Computed values

Within r2SCAN+U, the interchange of one Cr atom and one Pd atom in PdCrO2 delafossite (charge: 0) is found to have an energy required to interchange two atoms on nearby lattice sites of 3.73 eV. Within r2SCAN meta-GGA, the interchange of one Ru atom and one Sb atom in marcasite-type RuSb2 (charge: 0) is found to have an energy required to interchange two atoms on nearby lattice sites of 5.20 eV. Within r2SCAN meta-GGA, Cu and La on each other's sites in La2Cu2O5 [Pbam] (charge: 0) (remark: ends as another defect, in which an exchanged atom lies far from the site that it was given) is found to have an energy required to interchange two atoms on nearby lattice sites of 3.50 eV. Within r2SCAN+rVV10, the interchange of one Sb atom and one Te atom in PrSbTe [No. 129] (charge: 0) is found to have an energy required to interchange two atoms on nearby lattice sites of 1.41 eV. Within r2SCAN meta-GGA, the interchange of one In atom and one S atom in InS [No. 58] (charge: 0) (remark: ends as another defect, in which an exchanged atom lies far from the site that it was given) is found to have an energy required to interchange two atoms on nearby lattice sites of 3.16 eV. Within r2SCAN+rVV10, the interchange of one Bi atom and one La atom in LaBi3S6 [No. 11] (charge: 0) is found to have an energy required to interchange two atoms on nearby lattice sites of 0.20 eV. The interchange of one As atom and one Cr atom in Cr2As [No. 129] (charge: 0) was studied in r2SCAN meta-GGA, where its energy required to interchange two atoms on nearby lattice sites equals 3.04 eV. Within r2SCAN meta-GGA, Al and Cu on each other's sites in chalcopyrite CuAlSe2 [I-42d] (charge: 0) is found to have an energy required to interchange two atoms on nearby lattice sites of 1.25 eV. The interchange of one Cd atom and one Eu atom in EuCd2P2 [No. 164] (charge: 0) was studied in r2SCAN meta-GGA, where its energy required to interchange two atoms on nearby lattice sites equals 2.24 eV. Within r2SCAN+rVV10, the interchange of one Bi atom and one In atom in Bi2In4S9 [No. 11] (charge: 0) is found to have an energy required to interchange two atoms on nearby lattice sites of 1.11 eV. The interchange of one Ba atom and one Se atom in BaSe3 [No. 113] (charge: 0) was studied in r2SCAN+rVV10 (remark: ends as another defect, in which an exchanged atom lies far from the site that it was given), where its energy required to interchange two atoms on nearby lattice sites equals 3.16 eV. Ge and Ta on each other's sites in RbGe3TaO9 [P-6c2] (charge: 0) was studied in r2SCAN meta-GGA, where its energy required to interchange two atoms on nearby lattice sites equals 1.52 eV. Within r2SCAN meta-GGA, the interchange of one Cu atom and one Ga atom in CuGaO2 [No. 33] (charge: 0) is found to have an energy required to interchange two atoms on nearby lattice sites of 0.50 eV. Mo and Te on each other's sites in MoTe2 [P-6m2] (charge: 0) was studied in r2SCAN+rVV10, where its energy required to interchange two atoms on nearby lattice sites equals 6.04 eV. The interchange of one Nb atom and one W atom in Ba2NbWO6 [No. 225] (charge: 0) was studied in r2SCAN+U, where its energy required to interchange two atoms on nearby lattice sites equals 0.89 eV. The interchange of one In atom and one La atom in LaIrIn [No. 189] (charge: 0) was studied in r2SCAN meta-GGA, where its energy required to interchange two atoms on nearby lattice sites equals 1.43 eV. Within r2SCAN meta-GGA, the interchange of one Ga atom and one Ru atom in CaRuGa2 [No. 62] (charge: 0) is found to have an energy required to interchange two atoms on nearby lattice sites of 1.41 eV. In and Zn on each other's sites in AgZn2InTe4 [I-42m] (charge: 0) was studied in r2SCAN+rVV10, where its energy required to interchange two atoms on nearby lattice sites equals 0.17 eV. C and S on each other's sites in Y4CS [P2/m] (charge: 0) was studied in r2SCAN meta-GGA, where its energy required to interchange two atoms on nearby lattice sites equals 0.29 eV. The interchange of one Al atom and one Nb atom in Nb3Al2C [No. 213] (charge: 0) was studied in r2SCAN meta-GGA, where its energy required to interchange two atoms on nearby lattice sites equals 2.95 eV. Within r2SCAN meta-GGA, the interchange of one Co atom and one Si atom in Zr4Co4Si7 [No. 139] (charge: 0) is found to have an energy required to interchange two atoms on nearby lattice sites of 1.85 eV. The interchange of one Ba atom and one Mo atom in Ba3Mo2O9 [No. 167] (charge: 0) was studied in r2SCAN meta-GGA (remark: ends as another defect, in which an exchanged atom lies far from the site that it was given), where its energy required to interchange two atoms on nearby lattice sites equals 5.85 eV. Within r2SCAN meta-GGA, Be and Te on each other's sites in BeTe [F-43m] (charge: 0) is found to have an energy required to interchange two atoms on nearby lattice sites of 9.86 eV. The interchange of one Ca atom and one La atom in CaLa5N6 [No. 12] (charge: 0) was studied in r2SCAN meta-GGA, where its energy required to interchange two atoms on nearby lattice sites equals -0.03 eV.